Simulation summary

* Mg2SeS [Pmc2_1, #26]: PBEsol highest zone-centre vibration of the computed cell 340.2 cm⁻¹, energy of mixing from MgSe and MgS in the P63mc structure 4.051 meV/atom
* Ni3Sb [Pm-3m, #221]: PET-OMat-S (machine-learned potential) highest zone-centre vibration of the computed cell 243.6 cm⁻¹
* rhombohedral BaTiO3: r2SCAN highest zone-centre vibration of the computed cell 774.7 cm⁻¹
* Mg2NiO3 [Immm, #71], -1.5% axial strain along [100] at fixed cross-section: rigid-ion Morse (force field) highest zone-centre vibration of the computed cell 716.6 cm⁻¹, energy relative to the unstrained cell 2.185 meV/atom, uniaxial stress, positive in tension -5.050 GPa